Td-IrNbTe4 [Pmn2_1] by r2SCAN+rVV10 → calculated VBM–CBM gap 0.00 eV